Relaxed structures from a DFT study of N on As's site at the perfect screw dislocation in GaAs (F-43m)

They can include metastable forms and reference structures, such as a clean host or a free molecule. Learned potentials proposed many of the starting structures, and made any amorphous part.

The defect in the dipole's cell (As287Ga288N, charge -2), relaxed in r2SCAN:
576
Lattice="21.2493 -19.6576 2.0034 20.655 19.6576 -2.0062 0 0 16.0337" pbc="T T T"
Ga 30.109 10.221 -0.967
As 13.834 9.371 -0.773
As 27.782 9.442 -0.756
Ga 13.836 6.913 -0.69
As 25.477 6.163 -0.557
Ga 16.154 10.186 -0.605
Ga 23.13 10.254 -0.566
As 16.15 12.638 -0.577
Ga 25.433 13.553 -0.594
As 18.515 6.12 -0.505
Ga 20.829 6.958 -0.484
As 20.815 9.415 -0.53
As 23.118 12.712 -0.509
Ga 18.459 13.477 -0.481
Ga 18.548 3.668 -0.357
As 18.437 15.93 -0.339
Ga 20.734 16.782 -0.302
Ga 40.678 0.392 0.004
As 20.638 19.232 -0.049
Ga 5.782 0.483 0.112
As 25.706 -3.658 0.385
Ga 14.124 -2.956 0.383
As 5.683 2.924 0.384
Ga 35.949 3.597 0.448
Ga 28.022 -2.802 0.461
Ga 30.067 0.466 0.493
As 33.66 2.73 0.642
Ga 7.999 3.702 0.618
As 11.854 -3.885 0.694
As 8.006 6.168 0.729
As 30.409 -6.924 0.825
Ga 11.811 -6.303 0.775
Ga 31.288 6.939 0.912
As 10.335 9.411 0.973
As 31.292 9.404 0.989
As 9.46 -6.976 1.122
Ga 10.327 6.952 1.056
Ga 32.718 -6.106 1.177
As 32.7 -3.637 1.248
As 28.94 6.25 1.234
Ga 12.668 10.186 1.197
As 12.727 2.789 1.329
Ga 28.962 3.825 1.315
Ga 26.623 10.268 1.29
As 15.016 6.1 1.364
As 17.326 9.376 1.417
As 24.302 9.445 1.422
As 26.619 12.733 1.362
Ga 14.985 13.448 1.42
Ga 7.041 -2.769 1.528
Ga 15.033 3.64 1.518
As 21.998 6.148 1.528
Ga 17.336 6.922 1.474
Ga 24.315 6.986 1.453
Ga 19.64 10.214 1.473
As 19.628 12.669 1.517
Ga 21.937 13.511 1.519
As 4.741 -3.643 1.582
Ga 35.027 -2.923 1.581
As 26.67 2.898 1.603
As 10.713 -0.567 1.662
As 19.718 2.847 1.684
Ga 22.025 3.69 1.672
As 21.902 15.965 1.673
As 34.926 -0.482 1.943
Ga 12.948 0.372 1.919
Ga 26.617 0.425 1.928
As 17.508 -0.454 2.024
As 24.343 -0.4 2.001
Ga 2.263 0.434 1.997
Ga 19.806 0.398 1.97
Ga 37.226 0.368 2.008
As 6.955 -0.332 2.095
As 19.986 -16.815 2.29
Ga 22.29 -15.961 2.306
As 22.201 -3.694 2.289
Ga 17.574 -2.907 2.275
Ga 24.508 -2.84 2.325
As 22.274 -13.505 2.444
As 19.922 -6.992 2.442
Ga 22.233 -6.146 2.443
As 15.272 -3.755 2.404
As 37.166 2.811 2.393
Ga 4.524 3.731 2.405
Ga 17.613 -12.752 2.497
Ga 24.586 -12.662 2.515
As 17.616 -10.291 2.546
As 24.59 -10.204 2.544
Ga 19.928 -9.449 2.492
Ga 15.28 -6.211 2.54
As 15.303 -13.591 2.6
As 26.913 -6.899 2.6
As 29.27 -3.612 2.604
Ga 10.613 -2.915 2.615
Ga 26.905 -9.352 2.674
As 9.173 3.016 2.72
Ga 12.965 -9.487 2.763
As 12.97 -7.033 2.776
Ga 29.246 -6.076 2.773
Ga 32.482 3.639 2.752
As 32.473 6.106 2.855
Ga 29.991 0.636 2.994
Ga 30.115 10.241 3.045
Ga 9.073 0.61 3.067
As 11.521 6.114 3.132
As 33.922 -7.026 3.175
Ga 8.291 -6.105 3.19
Ga 11.522 3.647 3.227
Ga 31.586 -2.893 3.315
As 30.129 3.042 3.298
Ga 13.843 6.922 3.331
Ga 27.783 7.013 3.287
As 13.834 9.379 3.256
As 27.784 9.468 3.277
As 8.315 -3.631 3.362
Ga 16.157 10.185 3.406
Ga 23.128 10.245 3.443
As 16.153 12.636 3.436
Ga 25.43 13.54 3.409
As 18.508 6.109 3.504
As 25.47 6.183 3.458
Ga 20.825 6.95 3.523
As 20.812 9.407 3.478
As 23.116 12.703 3.498
Ga 18.461 13.479 3.531
As 36.231 -3.761 3.555
Ga 3.544 -2.837 3.646
As 16.221 2.814 3.586
Ga 25.496 3.725 3.583
Ga 38.525 -2.91 3.688
As 23.188 2.884 3.7
Ga 18.538 3.653 3.654
As 18.436 15.932 3.676
Ga 20.731 16.786 3.713
As 38.466 -0.459 3.946
As 27.889 -0.329 3.937
As 3.377 -0.396 3.985
As 20.957 -0.427 4.004
Ga 16.274 0.374 3.97
Ga 23.234 0.434 3.981
Ga 40.749 0.396 4.002
As 20.639 19.235 3.996
As 13.943 -0.481 4.071
Ga 5.645 0.44 4.073
Ga 33.904 0.359 4.063
As 23.47 -16.774 4.286
Ga 18.815 -16.005 4.333
As 18.739 -3.729 4.295
Ga 21.041 -2.877 4.264
As 31.665 -0.566 4.31
Ga 18.762 -6.183 4.441
As 25.7 -3.636 4.391
Ga 14.082 -2.927 4.391
As 5.703 2.909 4.394
As 18.796 -13.546 4.478
As 25.756 -13.473 4.526
Ga 21.106 -12.701 4.459
As 21.103 -10.243 4.499
Ga 23.417 -9.398 4.532
As 16.453 -7.024 4.531
As 23.412 -6.942 4.472
Ga 28.011 -2.766 4.459
Ga 35.98 3.62 4.465
Ga 14.14 -12.768 4.65
Ga 16.455 -9.481 4.568
Ga 25.729 -6.093 4.56
Ga 28.07 -12.648 4.695
As 14.145 -10.313 4.719
As 28.075 -10.197 4.7
As 11.747 -3.663 4.681
As 33.68 2.777 4.655
Ga 7.992 3.837 4.678
As 30.414 -6.959 4.839
Ga 11.761 -6.151 4.777
As 7.984 6.259 4.754
Ga 30.403 -9.41 4.926
Ga 31.283 6.934 4.923
As 10.338 9.421 4.987
As 31.289 9.398 4.996
As 9.453 -6.949 5.14
Ga 10.331 6.966 5.065
Ga 32.77 -6.286 5.175
As 32.812 -3.876 5.237
Ga 12.668 10.191 5.239
As 28.955 6.18 5.257
Ga 26.61 10.279 5.312
As 12.721 2.738 5.37
Ga 28.96 3.719 5.374
As 15.012 6.078 5.379
As 17.326 9.371 5.428
As 24.296 9.443 5.437
As 26.603 12.734 5.381
Ga 14.988 13.44 5.437
Ga 7.06 -2.812 5.503
Ga 15.031 3.613 5.539
As 21.992 6.15 5.542
Ga 17.333 6.914 5.485
Ga 24.307 6.984 5.472
Ga 19.642 10.212 5.482
As 19.633 12.668 5.526
Ga 21.944 13.514 5.527
As 4.747 -3.661 5.584
Ga 35.082 -2.961 5.574
As 26.645 2.922 5.606
Ga 9.037 0.558 5.675
As 19.717 2.847 5.695
Ga 22.025 3.695 5.685
As 21.913 15.97 5.68
As 35.136 -0.516 5.939
Ga 26.717 0.478 5.9
As 17.506 -0.46 5.979
As 6.827 -0.389 6.025
As 24.419 -0.381 6.003
Ga 19.795 0.397 5.963
Ga 37.374 0.363 6.014
Ga 12.853 0.331 6.134
Ga 2.274 0.436 6.051
As 20.004 -16.813 6.299
Ga 22.301 -15.963 6.313
As 22.212 -3.683 6.304
Ga 17.566 -2.909 6.273
Ga 24.52 -2.825 6.343
As 15.265 -3.761 6.387
As 37.192 2.8 6.397
Ga 4.523 3.732 6.39
As 22.283 -13.506 6.452
Ga 17.624 -12.741 6.509
Ga 24.592 -12.661 6.525
Ga 19.935 -9.44 6.506
As 19.928 -6.984 6.456
Ga 15.278 -6.217 6.537
Ga 22.241 -6.138 6.456
As 15.313 -13.575 6.619
As 17.622 -10.281 6.561
As 24.588 -10.207 6.552
As 26.903 -6.923 6.601
As 29.232 -3.644 6.589
Ga 12.961 -9.487 6.74
Ga 26.907 -9.377 6.675
As 12.961 -7.029 6.725
As 9.167 2.874 6.653
Ga 29.226 -6.096 6.769
Ga 10.611 -3.015 6.828
Ga 32.439 3.615 6.798
As 31.654 -0.599 6.877
As 32.459 6.089 6.863
Ga 31.591 -3.021 7.135
As 10.696 -0.588 7.084
As 11.506 6.111 7.136
Ga 30.108 10.226 7.056
As 33.918 -7.022 7.245
Ga 8.27 -6.111 7.213
Ga 11.478 3.648 7.203
As 30.126 2.858 7.327
Ga 13.838 6.904 7.34
Ga 27.785 6.999 7.284
As 13.838 9.358 7.27
As 27.78 9.453 7.28
As 8.272 -3.652 7.404
Ga 16.157 10.181 7.417
Ga 25.432 13.554 7.429
As 18.515 6.121 7.517
As 25.472 6.172 7.471
Ga 20.828 6.959 7.537
As 20.814 9.415 7.49
Ga 23.129 10.255 7.455
As 16.154 12.632 7.451
As 23.117 12.713 7.512
Ga 18.462 13.474 7.539
As 36.232 -3.774 7.58
As 16.245 2.818 7.606
Ga 25.503 3.713 7.626
Ga 38.519 -2.914 7.707
Ga 3.56 -2.829 7.65
As 23.19 2.881 7.713
Ga 18.548 3.668 7.665
As 18.437 15.925 7.687
Ga 20.733 16.78 7.72
Ga 33.802 0.275 7.884
As 38.444 -0.47 8.016
As 3.482 -0.384 8.007
As 20.953 -0.42 8.012
As 27.784 -0.386 7.969
Ga 16.433 0.381 7.978
Ga 23.26 0.43 7.983
Ga 40.719 0.393 8.042
As 20.648 19.229 7.991
As 14.189 -0.503 8.061
Ga 5.784 0.484 8.131
As 23.468 -16.769 8.304
Ga 18.829 -15.999 8.343
As 18.728 -3.721 8.302
Ga 21.035 -2.87 8.273
Ga 30.004 0.537 8.281
As 25.71 -3.649 8.398
Ga 14.124 -2.955 8.402
As 5.684 2.925 8.403
As 18.805 -13.544 8.486
As 25.76 -13.469 8.54
Ga 21.112 -12.699 8.466
As 21.108 -10.244 8.507
Ga 23.421 -9.398 8.543
As 16.441 -7.018 8.542
As 23.416 -6.945 8.482
Ga 18.754 -6.178 8.45
Ga 28.032 -2.799 8.504
Ga 35.961 3.582 8.459
Ga 16.444 -9.478 8.579
Ga 25.732 -6.098 8.568
As 33.665 2.704 8.64
Ga 7.999 3.705 8.636
Ga 14.126 -12.761 8.664
Ga 28.067 -12.622 8.74
As 14.124 -10.293 8.728
As 28.076 -10.174 8.725
As 11.854 -3.884 8.713
As 8.007 6.171 8.748
As 30.407 -6.933 8.841
Ga 11.812 -6.301 8.795
Ga 30.407 -9.391 8.939
Ga 31.288 6.932 8.936
As 10.334 9.419 8.993
As 31.291 9.397 9.007
As 9.46 -6.973 9.142
Ga 10.327 6.958 9.075
Ga 32.72 -6.134 9.188
Ga 12.66 10.209 9.225
As 32.704 -3.678 9.263
As 12.727 2.789 9.349
As 28.957 6.195 9.259
Ga 26.621 10.271 9.321
Ga 28.998 3.751 9.357
As 15.017 6.098 9.391
As 17.326 9.378 9.441
As 24.3 9.447 9.445
As 26.618 12.736 9.386
Ga 14.977 13.466 9.436
Ga 7.041 -2.768 9.547
Ga 15.032 3.639 9.54
Ga 17.336 6.924 9.495
Ga 24.312 6.988 9.48
Ga 19.64 10.216 9.494
As 19.626 12.67 9.54
Ga 21.935 13.511 9.539
As 4.741 -3.642 9.604
Ga 35.031 -2.929 9.553
As 26.685 2.886 9.618
As 21.997 6.149 9.551
As 10.712 -0.566 9.679
As 19.72 2.847 9.707
Ga 22.028 3.692 9.699
As 21.898 15.964 9.696
Ga 12.946 0.372 9.937
As 17.51 -0.454 10.048
As 34.861 -0.518 9.951
As 24.41 -0.391 10.034
Ga 37.169 0.335 10.017
Ga 2.27 0.436 10.024
Ga 19.808 0.399 10.001
Ga 26.713 0.418 9.992
As 6.956 -0.331 10.114
As 19.997 -16.813 10.318
Ga 22.298 -15.955 10.329
As 22.212 -3.689 10.307
Ga 17.575 -2.907 10.295
Ga 24.522 -2.835 10.348
As 15.272 -3.755 10.424
As 37.141 2.779 10.416
Ga 4.527 3.736 10.425
As 22.281 -13.498 10.465
Ga 17.614 -12.757 10.514
Ga 24.593 -12.651 10.535
Ga 19.93 -9.448 10.511
As 19.926 -6.99 10.46
Ga 22.238 -6.142 10.462
As 15.303 -13.602 10.616
As 17.617 -10.294 10.564
As 24.602 -10.19 10.562
As 26.94 -6.868 10.612
Ga 15.279 -6.212 10.56
As 29.332 -3.529 10.603
Ga 10.612 -2.914 10.633
Ga 26.918 -9.327 10.689
As 9.174 3.018 10.737
Ga 12.964 -9.491 10.784
As 12.969 -7.036 10.795
Ga 29.276 -6.007 10.776
Ga 30.394 0.37 10.798
Ga 32.468 3.619 10.789
As 32.475 6.086 10.867
Ga 9.074 0.613 11.084
As 11.521 6.12 11.149
Ga 30.114 10.234 11.064
As 33.909 -6.997 11.208
Ga 8.29 -6.104 11.21
Ga 31.657 -2.541 11.219
Ga 11.523 3.652 11.245
As 30.185 2.83 11.276
Ga 13.839 6.934 11.35
Ga 27.8 6.979 11.305
As 13.829 9.396 11.275
As 27.789 9.444 11.293
As 8.315 -3.631 11.381
Ga 16.152 10.199 11.424
Ga 25.428 13.544 11.428
N 31.811 -0.677 11.463
As 18.508 6.11 11.523
As 25.477 6.172 11.475
Ga 20.822 6.952 11.542
As 20.811 9.409 11.496
Ga 23.126 10.247 11.463
As 16.141 12.651 11.457
As 23.115 12.704 11.517
Ga 18.451 13.485 11.55
As 36.201 -3.749 11.572
As 16.221 2.812 11.605
Ga 25.515 3.713 11.602
Ga 38.498 -2.913 11.705
Ga 3.541 -2.836 11.666
As 23.202 2.878 11.719
Ga 18.536 3.654 11.672
As 18.418 15.938 11.695
Ga 20.716 16.786 11.731
As 28.105 -0.322 11.936
As 38.42 -0.465 11.964
As 3.382 -0.395 12.009
As 20.984 -0.426 12.025
Ga 33.432 0.12 12.023
Ga 16.269 0.372 11.988
Ga 23.275 0.427 12.006
Ga 40.711 0.39 12.023
As 20.623 19.235 12.008
As 13.939 -0.482 12.089
Ga 5.648 0.442 12.094
As 23.473 -16.772 12.308
As 18.743 -3.73 12.312
Ga 21.048 -2.877 12.282
Ga 18.792 -16.019 12.354
As 25.725 -3.632 12.403
Ga 14.08 -2.929 12.409
As 5.706 2.912 12.412
As 18.786 -13.559 12.497
As 25.761 -13.466 12.544
Ga 21.098 -12.706 12.478
As 21.102 -10.247 12.516
Ga 23.418 -9.396 12.549
As 16.453 -7.03 12.549
As 23.421 -6.94 12.488
Ga 18.762 -6.186 12.459
Ga 28.037 -2.744 12.468
Ga 35.884 3.526 12.484
Ga 16.451 -9.488 12.587
Ga 25.74 -6.085 12.573
Ga 14.138 -12.785 12.671
Ga 28.074 -12.633 12.712
As 14.144 -10.326 12.737
As 28.082 -10.179 12.715
As 11.746 -3.666 12.698
As 33.571 2.633 12.678
Ga 7.994 3.844 12.694
As 30.412 -6.917 12.845
Ga 11.76 -6.154 12.795
As 7.987 6.267 12.769
Ga 30.406 -9.375 12.938
Ga 31.285 6.913 12.941
As 10.335 9.44 12.996
As 31.288 9.383 13.01
Ga 10.332 6.981 13.078
As 9.452 -6.955 13.157
Ga 32.733 -6.127 13.157
As 32.74 -3.689 13.21
Ga 12.653 10.248 13.238
As 28.977 6.1 13.253
Ga 26.612 10.275 13.318
As 12.721 2.739 13.385
Ga 29.016 3.606 13.378
As 15.012 6.08 13.391
As 17.324 9.376 13.441
As 26.603 12.731 13.393
Ga 7.06 -2.81 13.52
Ga 17.331 6.918 13.5
Ga 24.309 6.979 13.484
As 24.297 9.439 13.45
Ga 19.64 10.215 13.498
As 19.631 12.671 13.541
Ga 14.97 13.469 13.454
Ga 21.942 13.516 13.543
As 4.747 -3.658 13.602
Ga 35.04 -2.923 13.594
As 26.671 2.897 13.617
Ga 15.03 3.614 13.554
As 21.993 6.149 13.555
Ga 9.039 0.561 13.692
As 19.719 2.846 13.708
Ga 22.028 3.693 13.695
As 21.91 15.972 13.693
As 34.939 -0.497 13.918
Ga 26.841 0.452 13.891
As 17.507 -0.462 13.991
As 6.831 -0.388 14.043
As 24.496 -0.382 14.015
Ga 37.221 0.341 13.988
Ga 19.795 0.395 13.969
Ga 2.262 0.435 14.067
Ga 12.851 0.331 14.151
As 19.988 -16.818 14.318
Ga 22.29 -15.966 14.33
As 22.222 -3.686 14.319
Ga 17.565 -2.912 14.287
As 15.264 -3.765 14.403
Ga 24.535 -2.826 14.352
As 37.15 2.783 14.415
Ga 4.521 3.731 14.405
As 22.279 -13.508 14.469
Ga 17.59 -12.777 14.526
Ga 24.591 -12.658 14.542
Ga 19.923 -9.454 14.521
As 19.927 -6.993 14.472
Ga 22.242 -6.142 14.47
As 15.276 -13.64 14.636
As 17.609 -10.307 14.577
As 24.592 -10.203 14.568
As 26.916 -6.908 14.618
Ga 15.276 -6.221 14.553
As 29.264 -3.602 14.6
Ga 26.912 -9.364 14.692
As 12.959 -7.036 14.741
As 9.168 2.877 14.668
Ga 12.958 -9.496 14.757
Ga 29.237 -6.053 14.785
Ga 10.61 -3.015 14.844
Ga 32.399 3.579 14.816
As 32.451 6.066 14.885
As 31.627 -0.387 14.954
As 10.695 -0.588 15.101
As 11.506 6.115 15.148
As 33.888 -6.948 15.228
Ga 8.27 -6.113 15.228
Ga 31.588 -2.781 15.162
Ga 11.479 3.651 15.217
Ga 27.792 6.984 15.263
As 8.272 -3.653 15.419
As 30.107 2.812 15.415
As 36.202 -3.746 15.603
As 16.245 2.817 15.618
Ga 25.509 3.703 15.627
Ga 38.495 -2.906 15.726
Ga 3.557 -2.828 15.665
As 23.192 2.878 15.719
As 38.385 -0.459 15.989
As 3.479 -0.384 16.019
As 20.952 -0.423 16.01
As 27.825 -0.384 16.037
Ga 33.69 0.271 16
Ga 16.432 0.38 15.988
Ga 23.261 0.426 15.961
As 14.189 -0.504 16.074
As 23.465 -16.77 16.317
As 18.728 -3.724 16.316
Ga 21.034 -2.873 16.282
Ga 18.793 -16.014 16.355
As 18.79 -13.556 16.502
Ga 21.099 -12.708 16.48
As 21.101 -10.252 16.523
As 23.412 -6.952 16.499
Ga 18.752 -6.182 16.464
As 25.76 -13.47 16.555
Ga 16.439 -9.486 16.593
Ga 23.415 -9.405 16.557
As 16.44 -7.024 16.556
Ga 25.728 -6.107 16.582
Ga 14.112 -12.777 16.676
As 14.12 -10.304 16.742
As 28.077 -10.172 16.742
Ga 28.068 -12.62 16.756
Ga 30.409 -9.384 16.954
